First-principles data

Within transition-state theory on r²SCAN+rVV10, the reaction [C2F3O2]* + Ru(tmm)(CO)3 → [C2F3O2]Ru(tmm)(CO)2* + CO (Ru(tmm)(CO)3 = tricarbonyl(trimethylenemethane)ruthenium) at a full inhibitor layer of CF3COOH (bound by CF3COOH + OH* → C2O2F3* + H2O; 3.4 per nm²), less one molecule per cell, on amorphous SiO2 with 4.1 OH per nm² (1.45 nm² cell, gas at 10 Pa) (remark: not checked against measurements; an unconfirmed saddle; one patch of a glass that a learned potential made; the slab has a lower form; with estimated vibrations) is found to have a log10 of the net rate per site in s⁻¹ at 150 °C, ignoring competing reactions of -16.3, a log10 of the net rate per site in s⁻¹ at 250 °C, ignoring competing reactions of -13.5 and a log10 of the net rate per site in s⁻¹ at 350 °C, ignoring competing reactions of -11.6.

Within transition-state theory on optB88-vdW//r²SCAN+rVV10, the reaction Hf(NMe2)4 → C8H23HfN4* + H* (by C-H scission; Hf(NMe2)4 = tetrakis(dimethylamido)hafnium) at a full inhibitor layer of 1,2-ethanedithiol (bound by ethanedithiol → C2H4* + 2 S* + H2; 2.0 per nm²) on clean tungsten (110) surface (1.48 nm² surface unit cell, gas-phase pressure of 10 Pa) (remark: not checked against measurements; assumes that the H is carried off; the inhibitors move aside, over an unknown barrier; with estimated vibrations) is found to have a log10 of the net rate per site in s⁻¹ at 150 °C, ignoring competing reactions of 3.4, a log10 of the net rate per site in s⁻¹ at 250 °C, ignoring competing reactions of 1.5 and a log10 of the net rate per site in s⁻¹ at 350 °C, ignoring competing reactions of 0.2.

The reaction [C4H10O3P]* + Ru(tmm)(CO)3 → [C4H10O3P]Ru(tmm)(CO)2* + CO (Ru(tmm)(CO)3 = tricarbonyl(trimethylenemethane)ruthenium) at a full inhibitor layer of butylphosphonic acid (bound by BuPO3H2 + OH* → PC4H10O3* + H2O; 5.4 per nm²) on amorphous Al$_{2}$O$_{3}$ film surface with an areal OH density of 7.2/nm² (1.11 nm² surface unit cell, gas-phase pressure of 10 Pa) was studied in transition-state theory on r²SCAN+rVV10 (remark: not checked against measurements; from a constrained structure, not a true saddle; one patch of a glass that a learned potential made; the final products' energy is unknown; the reference layer relaxed to a lower form; the slab has a lower form; with estimated vibrations), where its log10 of the net rate per site in s⁻¹ at 150 °C, ignoring competing reactions equals -40.4, its log10 of the net rate per site in s⁻¹ at 250 °C, ignoring competing reactions equals -33.0 and its log10 of the net rate per site in s⁻¹ at 350 °C, ignoring competing reactions equals -28.0.

The reaction O-H* + Hf(MeCp)2Me2 → O-Hf(MeCp)2Me* + CH4 (Hf(MeCp)2Me2 = dimethylbis(methylcyclopentadienyl)hafnium) at a full inhibitor layer of bis(dimethylamino)dimethylsilane (bound by SiMe2(NMe2)2 + H* → SiC4H12N* + C2H7N; 1.7 per nm²) on amorphous HfO2 with 6.7 OH per nm² (1.19 nm² cell, gas at 10 Pa) was studied in transition-state theory on HSE06-D3(BJ)//r²SCAN+rVV10 (remark: not checked against measurements; crowded by its periodic images; one patch of a glass that a learned potential made; with estimated vibrations), where its log10 of the net rate per site in s⁻¹ at 150 °C, ignoring competing reactions equals -14.9, its log10 of the net rate per site in s⁻¹ at 250 °C, ignoring competing reactions equals -12.7 and its log10 of the net rate per site in s⁻¹ at 350 °C, ignoring competing reactions equals -11.1.